Simulation summary

1. ZnInGaO4 in R3m, Gd on Zn's site, ordered model, charge +1, no free-carrier scattering, 1e20 defects/cm³, averaged over directions: HSE06 (partly with r²SCAN force constants) + T-matrix and Boltzmann transport (remark: the same calculation in r2SCAN missed its lab check on dopants that give free carriers; the defect's scattering is probably a little low; the real, disordered material conducts heat much less well) κ_L (300 K, boundary MFP 20 nm) 4.97 W/mK, κ_L (300 K, boundary MFP 100 nm) 7.80 W/mK, κ_L (300 K, boundary MFP 1000 nm) 11.8 W/mK
2. amorphous In-Ga-Zn-O (In:Ga:Zn = 2:1:1), O atom (of those within 4 Å) whose 1s level changes most at an O vacancy holding one H (charge +1): HSE06 ΔSCF on r²SCAN geometries (remark: not checked against measurements; a learned potential made the glass; without the cell's charged background, about 0.2 eV higher per unit of positive charge; some sites include a lasting rearrangement of the glass) avg. ΔBE(O 1s) (24 sites, vs. mean O BE of the defect-free film) 0.26 eV, XPS binding-energy shift of O 1s from the oxygen average in the defect-free film (lowest value among 24 sites) -0.56 eV, shift in O 1s core-electron binding energy (ΔCEBE) from the O average of the film without defects, maximum of 24 sites 0.88 eV, relative O 1s binding energy (O mean in the defect-free film set to zero), mean across the 5 sites with 3 In + 1 Ga coordination 0.50 eV
3. monoclinic zirconia in P21/c, complex of Si substituting for Zr and the O vacancy (Si_Zr–V_O), charge +1, spin 1/2, on the O site with 3 Zr at a mean 2.09 Å, about C1 symmetry, nucleus: Zr with 6 O at 2.04 to 2.35 Å, 3.82 Å from the atom with the most spin: DD-PBE0 on HSE06 geometries (remark: hardly checked against measurements for such a metal; this charge is never the stable one; much of the isotropic part may be the PAW potential's error; the isotropic part is numerically unsure by about 3 MHz; the orbital term is left out, and may be large; the isotropic part lacks core polarization) isotropic hyperfine parameter a for zirconium-91 -122 MHz
4. α-cristobalite SiO2(101) surface with 4.9 single silanol groups/nm², reaction O-H* + AsCl3 → O-AsCl2* + HCl (first ligand exchange), 1.63 nm² supercell: transition-state theory on rev-vdW-DF2//r²SCAN+rVV10 (remark: r2SCAN+rVV10 missed its lab check on barriers) log10(r/s⁻¹) per free site from the gas at 1 Torr and 100 °C -5.0, log10(r/s⁻¹) per free site from the gas at 1 Torr and 200 °C -3.9, log10(r/s⁻¹) per free site from the gas at 1 Torr and 300 °C -3.1, log10(r/s⁻¹) per free site from the gas at 1 Torr and 400 °C -2.6, base-10 logarithm of the forward reaction rate constant (s⁻¹) from the adsorbed complex at 100 °C 0.3, base-10 logarithm of the forward reaction rate constant (s⁻¹) from the adsorbed complex at 200 °C 2.7
5. orthorhombic (Pca2_1) HfO2(001) ferroelectric capacitor with O-terminated RuO2(100) electrodes at zero bias, 8 cation planes thick, rutile RuO2 strained to fit the film, abrupt single-domain model, polarization counted from cubic fluorite, polarized from bottom to top, with one O moved from the film's outermost layer into the electrode at the bottom interface, one per 79 Å², neutral cell, planes counted from the interface that the polarization points away from: r²SCAN+rVV10 (remark: not checked against measurements; an electrode reconstructed) LDOS at E_F (cation plane 1) 0.056 per eV per cation, LDOS at E_F (cation plane 2) 0.0040 per eV per cation, LDOS at E_F (cation plane 3) 0.00040 per eV per cation, LDOS at E_F (cation plane 4) 3e-05 per eV per cation, LDOS at E_F (cation plane 5) 1.6e-05 per eV per cation, LDOS at E_F (cation plane 6) 0.00018 per eV per cation
6. interstitial O near the interface of amorphous ZrO2 on amorphous Al2O3, 2.6 Å into the amorphous Al2O3 from interface 2, bonded to 2 Al + 1 O at charge +2, bonded to 3 Al at charge -2: DFT-HSE06 (remark: one site in one model) M_tot (spin) for charge state 0 0.00 μ_B, shortest bond distance from the O atom, to a neighboring O, charge state 0 1.470 angstrom, intrinsic atomic orbital charge, O atom, q = 0 -0.46 e
7. S vacancy with added NH near the interface of amorphous HfO2 on single-layer WS2, within 1L WS2, 1.5 Å away from interface no. 1: HISS (remark: one site in one model; the passivant doesn't stay bonded at the defect; includes a wider rearrangement of the stack; not checked against measurements) passivation reaction energy (negative if exothermic) exchanging atoms with N2 molecules and H2 molecules (Fermi level at mid-gap of monolayer WS2) -3.44 eV, passivation reaction energy (negative if exothermic) from NH3, releasing H2 (Fermi level at mid-gap of monolayer WS2) -2.21 eV
8. non-crystalline Si2N2O with functional groups at areal densities of 1.7 nm⁻² (NH2), 3.4 nm⁻² (OH) and 3.4 nm⁻² (NH), etch step (*N)(*O)2Si(NH2) + HCl(g) → (*N)(*O)SiCl(NH2) + *OH (HCl breaking the Si-O back bond), Si site, starting coordination 2 O (1.63, 1.64 Å) + 2 N (1.71, 1.72 Å), rupture of the 1.63 Å bond, lateral cell area 1.18 nm²: RPBE//r²SCAN+rVV10 (remark: not checked against measurements; its edge-sharing tetrahedra may be unusually reactive; one patch of a glass that a learned potential made; one site of one small amorphous model; the surface is metastable, as it has a lower form) energy of the product state with respect to the non-interacting reactants 0.69 eV